Calculated properties

O-site C with added H close to the a-SiO₂/a-InGaZnO₄ interface (1.7 Å from interface 1 on the amorphous InGaZnO₄ side) was studied in hybrid DFT (HSE06) (remark: one site in one model), where its total spin moment in charge state +5 equals 0.00 μ_B. C_Si–H complex near the SiO₂/Si(001) interface (model 3) (in the silicon, 3.6 Å away from interface 1) was studied in hybrid DFT (HSE06) (remark: one site in one model), where its total spin moment in charge state 0 equals 1 μ_B and its maximum Hirshfeld spin moment on a single atom (Si), charge state 0 equals 0.49 μ_B. Within HSE06+D3(BJ), the S_O defect near the amorphous HfO₂/1L MoS₂ interface (1.2 Å from interface 1 in a-HfO₂, coordinated by 3 Hf) (remark: one site in one model) is found to have a total spin moment in charge state 0 of 0.00 μ_B, a d(S–Hf), shortest bond of the S atom, q = 0 of 2.509 Å and an intrinsic atomic orbital (IAO) partial charge of S in charge state 0 of -0.58 e. nitrogen interstitial close to the amorphous Al₂O₃/amorphous InGaZn₄O₇ interface (1.7 Å into amorphous InGaZn₄O₇ from interface 1, bonded to 1 Al + 2 O at charge +3 and to 1 O + 3 Zn at charge -1) was studied in hybrid DFT (HSE06) (remark: one site in one model; its depth differs with its charge), where its total spin moment in charge state +3 equals 0.00 μ_B, its d(N–O), shortest bond of the N atom, q = +3 equals 1.211 Å and its intrinsic atomic orbital (IAO) partial charge of N in charge state +3 equals 0.38 e. Within hybrid DFT (HSE06), Si-site Ti near the boundary between SiO₂ and polar-face 4H-SiC (in 4H-SiC, 1.3 Å from C-face SiO₂/4H-SiC(0001̄) interface 2, site coordinated by 4 C) (remark: one site in one model) is found to have a total spin moment in charge state -1 of 1 μ_B, a d(Ti–C), shortest bond of the Ti atom, q = -1 of 2.022 Å, an intrinsic atomic orbital (IAO) partial charge of Ti in charge state -1 of 1.08 e and a maximum Hirshfeld spin moment on a single atom (Ti), charge state -1 of 0.75 μ_B. Within hybrid DFT (HSE06), an O vacancy near the interface of amorphous Al2O3 on β-Ga2O3(-201) (1.1 Å into the β-Ga2O3 from interface 1, at a site bonded to 3 Ga) (remark: one site in one model) is found to have a total spin moment in charge state +2 of 0.00 μ_B and a shortest Ga-Ga distance across the vacancy in charge state +2 of 4.12 Å. Within hybrid DFT (HSE06), the oxygen-vacancy–sulfur complex near the interface of o-Hf₀.₅Zr₀.₅O₂(100) grown on a-SiO₂ (0.7 Å from interface 1, on the orthorhombic Hf₀.₅Zr₀.₅O₂ side) (remark: one site in one model) is found to have a total spin moment in charge state +3 of 1 μ_B, a d(S–O), shortest bond of the S atom, q = +3 of 1.557 Å, an intrinsic atomic orbital (IAO) partial charge of S in charge state +3 of 0.52 e and a maximum Hirshfeld spin moment on a single atom (S), charge state +3 of 0.48 μ_B. Within hybrid DFT (HSE06), V_O + N near the interface of a-ZrO₂ on a-Al₂O₃ (0.1 Å from interface 1 on the amorphous Al₂O₃ side) (remark: one site in one model) is found to have a total spin moment in charge state -1 of 0.00 μ_B, a d(N–Al), shortest bond of the N atom, q = -1 of 1.917 Å and an intrinsic atomic orbital (IAO) partial charge of N in charge state -1 of -1.03 e. an Al vacancy near the interface of pseudomorphic Al0.25Ga0.75N on GaN(0001) (3.5 Å into the Al0.25Ga0.75N from interface 2, the N face, (000-1), of GaN against Al0.25Ga0.75N, at a site bonded to 4 N) was studied in hybrid DFT (HSE06) (remark: one site in one model), where its total spin moment in charge state -1 equals 2 μ_B, its shortest N-N distance across the vacancy in charge state -1 equals 3.43 Å and its maximum Hirshfeld spin moment on a single atom (N), charge state -1 equals 0.74 μ_B. defect complex V_O + 2 H near the heterointerface of an amorphous HfO₂ film on amorphous SiO₂ (5.5 Å from interface 1 on the amorphous HfO₂ side) was studied in hybrid DFT (HSE06) (remark: one site in one model; the passivant doesn't stay bonded at the defect), where its total spin moment in charge state +3 equals 1 μ_B and its maximum Hirshfeld spin moment on a single atom (Hf), charge state +3 equals 0.35 μ_B. a Si vacancy containing 3 H atoms close to the interface between Si₄O₅N₂ and the underlying Si(001) (in the silicon, 1.0 Å away from interface 1) was studied in hybrid DFT (HSE06) (remark: one site in one model), where its total spin moment in charge state 0 equals 1 μ_B and its maximum Hirshfeld spin moment on a single atom (Si), charge state 0 equals 0.52 μ_B. Within hybrid DFT (HSE06), a Si vacancy near the interface of Hf0.5Zr0.5O2/SiO2 on Si(001) (7.2 Å into the Si from interface 1, the upper (001) face of Si against SiO2, at a site bonded to 4 Si) (remark: one site in one model) is found to have a total spin moment in charge state +2 of 0.00 μ_B and a shortest Si-Si distance across the vacancy in charge state +2 of 3.71 Å. In on P's site near the interface of Al2O3 on In-terminated InP(001) (7.8 Å into the InP from interface 2, the lower cation-terminated (001) face of InP against Al2O3, at a site bonded to 4 In) was studied in hybrid DFT (HSE06) (remark: one site in one model), where its total spin moment in charge state -2 equals 0.00 μ_B, its nearest-neighbour distance of the In atom (In–In), q = -2 equals 2.643 Å and its intrinsic atomic orbital (IAO) partial charge of In in charge state -2 equals -0.44 e. Within hybrid DFT (HSE06), an As vacancy near the interface of Al₂O₃ on an As-terminated In₀.₅Ga₀.₅As(001) surface (6.8 Å into the In₀.₅Ga₀.₅As from interface 1, the upper As-terminated (001) face of In₀.₅Ga₀.₅As against Al₂O₃, site bonded to 2 Ga + 2 In) (remark: one site in one model) is found to have a total spin moment in charge state -1 of 0.00 μ_B and a d_min(Ga-In) across the vacancy, q = -1 of 2.86 Å. Within hybrid DFT (HSE06), interstitial H near the interface of SiO2 on relaxed Si0.5Ge0.5(001) (0.3 Å into the Si0.5Ge0.5 from interface 1, bonded to 2 Si at charge +1, bonded to 1 Si at charge -1) (remark: one site in one model) is found to have a total spin moment in charge state 0 of 1 μ_B, a d(H–Si), shortest bond of the H atom, q = 0 of 1.490 Å, an intrinsic atomic orbital (IAO) partial charge of H in charge state 0 of -0.19 e and a maximum Hirshfeld spin moment on a single atom (Si), charge state 0 of 0.43 μ_B. Within hybrid DFT (HSE06), an N dangling bond (backed by two Al and one Ga) with added F near the interface of Si3N4 on the polar faces of Al0.25Ga0.75N (1.0 Å into the Al0.25Ga0.75N from interface 2, the N face, (000-1), of Al0.25Ga0.75N against Si3N4) (remark: one site in one model; the passivant doesn't stay bonded at the defect; the defect moves or rebonds away from this site; its depth differs with its charge) is found to have a total spin moment in charge state -2 of 0.00 μ_B, a d(F–Al), shortest bond of the F atom, q = -2 of 1.873 Å and an intrinsic atomic orbital (IAO) partial charge of F in charge state -2 of -0.54 e.